Q: What does DFT-LDA give for Al₃P₅N₈ (Pmm2, orthorhombic)?
A: The V/N is 11.3 A^3/atom.

Q: What does DFT (PBEsol) give for hcp calcium (P6₃/mmc, hexagonal) (starting from the Cmcm structure)?
A: The electronic density of states near the Fermi level (within about 0.2 eV) is 1.182 states/eV per atom, the direction-averaged ω_p is 3.195 eV, the intraband plasma frequency ω_p (E ∥ ab) is 2.844 eV, the c-axis Drude plasma frequency is 3.801 eV, the (ρλ)_avg over directions is 21.93 10⁻¹⁶ Ω m² and the in-plane ρλ product is 27.16 10⁻¹⁶ Ω m².

Q: What does DFT (PBEsol) give for a sheet of As2Te3 (-1.5% uniaxial strain along a shortest lattice vector)?
A: The lowest zone-centre optic mode frequency (negative when imaginary) is 36.38 cm^-1.

Q: What does PET-OMAD-S (machine-learned potential) give for Ti₃Nb₂N₅ (R3̄m, rhombohedral)?
A: The VRH shear modulus G is 149.1 GPa, the Hill Young's modulus E_H is 380.6 GPa, the single-crystal elastic constant C11 is 469.2 GPa, the single-crystal elastic constant C12 is 157.3 GPa, the single-crystal elastic constant C13 is 218.2 GPa and the single-crystal elastic constant C33 is 424.7 GPa.

Task: estimate the SevenNet-l3i5 (machine-learned potential) result for ScInBi₂O₆ (R3, rhombohedral).
Answer: V/N 14.4 A^3/atom

Task: estimate the WC result for rock-salt silicon carbide (+2% (001) biaxial strain).
Answer: electronic density of states near the Fermi level (within about 0.2 eV) 0.153 states/eV per atom and average Fermi velocity 5.065 10⁵ m/s

Q: What does GFN1-xTB (tight binding) give for WMo₃S₇Se (P3m1, trigonal) (remark: doubtful: it relaxed to a cell whose proportions differ from the given one's by over 8%)?
A: The V/N is 17.8 A^3/atom.

Task: estimate the r2SCAN meta-GGA result for TaNbW₂Al₁₂ (Pmmm, orthorhombic).
Answer: electronic density of states near the Fermi level (within about 0.4 eV) 0.369 states/eV per atom

Q: What does PW91 give for Ti3Ir3GeSi2 (P-6)?
A: The electronic density of states near the Fermi level (within about 0.2 eV) is 0.757 states/eV per atom.

Q: What does DFT (PBEsol) give for GeSi5 (C2/m) (+1% uniaxial strain along [010])?
A: The longest Si–X distance (X = first-shell neighbor) is 2.409 Å and the average lateral strain is -0.220 %.

Task: estimate the DFT-LDA result for TiPbCSn (P3m1, trigonal) (external pressure of 1 GPa).
Answer: electronic density of states near the Fermi level (within about 0.2 eV) 0.748 states/eV per atom, spin polarization ratio near the Fermi energy 9.98 % and maximum spin magnetic moment on a single atom 0.677 μB

Task: estimate the EAM (force field) result for W₂Ta₃ (Fmmm, orthorhombic) (remark: without LO-TO splitting).
Answer: highest Γ-point phonon frequency 207 cm^-1